Simulation summary

When BaCa2(PO4)2 (R-3) is calculated with r²SCAN, the closest P–O contact distance is 1.54 Å, the closest Ca–O contact distance is 2.37 Å and the closest Ba–O contact distance is 2.69 Å.
We ran r²SCAN on LiO5PZr (C2/c) and found that its closest P–O contact distance is 1.53 Å, its closest Li–O contact distance is 1.85 Å and its closest Zr–O contact distance is 2.02 Å.